At the r²SCAN+SOC level, a Ta$_{\mathrm{Nb}}$ center (12-fold site) in Nb$_5$Te$_4$ in I4/m (site fraction 1/15) (remark: doubtful: it includes the strain energy of another functional's geometry) shows a substitution energy of 0.2 eV.
According to HSE06, Ga$_3$Al$_2$As$_3$Sb$_2$(010) in Cm (8.3 Å thin film) has an electron affinity of 3.9 eV.
According to PET-OMAD-S (machine-learned potential), Al substituting for Ga in ScCu9Ga2 in R-3m (1 in 8) has a substitution energy of -0.3 eV.
At the r²SCAN+D3(BJ) level, a v$_{\mathrm{In}}^{×}$ center (site 4 of 4) in In$_4$Al$_4$PAs$_7$ in R3m (48-atom supercell, referenced to the pure elements) (remark: doubtful: it includes the strain energy of another functional's geometry) shows a formation energy of 3.7 eV.